DFT results

According to HSE, trivalent Si center back-bonded to two Si atoms and one O atom near the Si(001)/HfSiO4 interface (0.6 Å into the Si from interface 2, the lower (001) face of Si against HfSiO4, total charge 0, reaction: Si• + HCl → Si-Cl + H) (remark: one path at one site in one model; the released atom ends up bonded, not free; an end point may not be fully relaxed; the path dips below its end; not checked against measurements) has a relative energy of the final state (zero: separated neutral dangling bond and HCl gas molecule) of 0.55 eV.